Calculations on interstitial Lu in LuSi (Cmcm) with GGA-PBEsol (remark: the same calculation in r2SCAN missed its lab check on diffusion in compounds; its lowest form is Lu on Si's site plus Si interstitial) yield a saddle-point energy relative to the unreconstructed defect (along b) of 1.67 eV.